Calculated properties

the gas-phase reaction AlMe2(OiPr) → AlHMe2 + Me2CO was studied in CCSD(T)//PBE0-D3(BJ) (remark: not checked against measurements), where its heat of reaction at 298 K (ΔH, negative if exothermic) equals 193.6 kJ/mol.

a freestanding (110)-oriented cubic Fm-3m HfO2 thin film with a thickness of 8 cation layers (without adsorbed species) was studied in r²SCAN+rVV10 (remark: not checked against measurements; the film left that phase as it relaxed, and what it became depends on the search), where its effective coordination number in cation layer 1 from the surface, averaged over both faces equals 5.7, its effective coordination number in cation layer 2 from the surface, averaged over both faces equals 6.7, its effective coordination number in cation layer 3 from the surface, averaged over both faces equals 6.3 and its effective coordination number in cation layer 4 from the surface, averaged over both faces equals 6.7.

Within LAK on r²SCAN geometries, a Zn atom (bonded to 5 O; to 4 O without the defect; 2.63 Å from the defect) at interstitial H (charge -1; as a hydroxyl; nearest metals Zn at 2.5 Å, Zn at 2.6 Å, Zn at 2.6 Å, In at 2.9 Å and In at 2.9 Å) in amorphous In-Ga-Zn-O (In:Ga:Zn = 5:1:3) (remark: such values missed their lab check; a learned potential made the glass; metals trap two of the electrons, and in HSE06 such forms are almost never as stable as charge +1; includes a lasting rearrangement of the glass; the sign means little, as η is near 1) is found to have a ⁶⁷Zn quadrupolar coupling constant C_Q of 8.0 MHz.

CN(ads) on β-Mo2N(001) (Mo/N-term.) was studied in RPBE//rev-vdW-DF2 (remark: the same calculation in rev-vdW-DF2 missed its lab check), where its ΔE_f (vs. CH4(g), NH3(g), H2(g)) equals 1.82 eV.

Within r²SCAN+rVV10, a single Ru atom adsorbed on the Co(0001) surface at 1/4 ML C coverage (remark: not checked against measurements; the adatom is metastable, as it's lower once it enters or rearranges the surface; it may sink or react before it hops; the added element's arrangement is assumed) is found to have an E_d (hopping, easiest direction) of 1.549 eV.

Within rev-vdW-DF2, the band of the bend of SiH bonded to C and two Si (mixed with the skeletal bend at C bonded to four Si; C-Si stretch of SiH2 bonded to C and Si; the highest in wavenumber of 3 such; one mode per cell) at the reacting site after the step Si2H6(g) → Si2H5* + H* (at the two atoms of one dimer (bare Si and bare C)) on silicon (001) (clean, 2x1 reconstruction) (2.4 nm² supercell) (remark: the product may have lower forms) is found to have a harmonic frequency of 797 1/cm.

the product complex for the gas-phase abstraction reaction TaCl5 + SiCl3 → TaCl4 + SiCl4 (doublet spin state) was studied in ωB97X-D3(BJ), where its Ta–Cl distance (bond broken in the reaction) equals 2.85 angstrom, its Mayer bond order of the Ta–Cl bond broken in the reaction equals 0.21, its r(Si–Cl) for the bond made in the reaction equals 2.05 angstrom and its MBO of the Si–Cl bond that forms in the reaction equals 1.12.

SrZrO3 (perovskite, 8 f.u. cell, 2 Ca in place of Sr) (single quasirandom supercell with P21/m symmetry at zero stress) was studied in r²SCAN+rVV10 (remark: not checked against measurements), where its max. O displacement from ideal site equals 0.59 angstrom.